Computed values

rev-vdW-DF2 run on C2H4 adsorbed on Ru(10-15) finished: shortest interfacial C–Ru bond, adsorbate C to surface Ru = 2.13 Å, longest carbon-hydrogen bond length in the adsorbate = 1.14 Å, d(C–C) in the adsorbate = 1.44 Å